[r2SCAN ΔSCF on HSE06 geometries] orthorhombic Hf0.5Zr0.5O2(100) film on an amorphous SiO2 substrate, Hf atom (bonded to 2 F at 1.92 to 2.14 Å and 4 O at 1.95 to 2.25 Å; bonded to the added F; 0.9 Å into the orthorhombic Hf0.5Zr0.5O2 from the interface) at an O vacancy with added 2 F (charge 0; at the interface) in a stack (remark: atoms' shifts narrowly missed their lab check; one small model of the interface; the alloy is an ordered stand-in; the frozen core made Hf's shifts 21% too large in test molecules): Hf 4f CLS referenced to the mean line inside the orthorhombic Hf0.5Zr0.5O2 without the defect = -0.15 eV
[HSE06 ΔSCF on r2SCAN geometries] monoclinic HfO2, Ta-C pair (Ta_Hf–C_O), charge -1, on the O site with 4 Hf at 2.14 to 2.25 Å, atom: Hf with 6 O at 2.06 to 2.28 Å and 1 C at 2.17 Å, 2.2 Å from the defect (remark: such values missed their lab check, which had only other elements; the frozen core may make Hf's shifts 10 to 20% too large): Hf 4f XPS chemical shift relative to the defect-free host = -0.98 eV
[PBEsol ΔSCF on HSE06 geometries] m-HfO2(001) on a-SiO2, Hf atom (bonded to 5 O at 1.94 to 2.35 Å; 1.9 Å from the defect's centre; 1.3 Å into the monoclinic HfO2 from the interface) at an O vacancy (charge -1; spin moment 1 μB; 2.5 Å into the monoclinic HfO2 from the interface) in a stack (remark: atoms' shifts narrowly missed their lab check; one small model of the interface; the mean of any spin-split line; the frozen core made Hf's shifts 21% too large in test molecules): ΔEB(Hf 4f) relative to the same atom in the defect-free system = -1.48 eV
[LAK ΔSCF on r2SCAN geometries] TiN(001)/m-HfO2(010)/TiN(001) stack with 3.7 extra O atoms per nm², Hf atom (bonded to 6 O at 1.99 to 2.27 Å; 3.4 Å from the defect's centre; 3.5 Å into the monoclinic HfO2(010) from the electrode's outer plane) at La on Hf's site (2.8 Å into the monoclinic HfO2(010) from the electrode's outer plane) in a stack (remark: atoms' shifts narrowly missed their lab check; one small model of the interface; without the defect, a final state screened by an electron from the metal, up to 1 eV under the poorly screened one; the frozen core made Hf's shifts 21% too large in test molecules): ΔEB(Hf 4f) relative to the same atom in the defect-free system = -0.32 eV
[r2SCAN ΔSCF on HSE06+D3(BJ) geometries] amorphous HfO2 on monolayer WSe2, Hf atom (bonded to 4 O at 1.94 to 2.16 Å, 1 H at 2.17 Å and 1 Se at 3.26 Å; bonded to the added H; 1.5 Å into the amorphous HfO2 from the interface) at an O vacancy with added H (charge +1; 1.9 Å into the amorphous HfO2 from the interface) in a stack (remark: atoms' shifts narrowly missed their lab check; one small model of the interface; the frozen core made Hf's shifts 21% too large in test molecules): ΔEB(Hf 4f) relative to the same atom in the defect-free system = 0.31 eV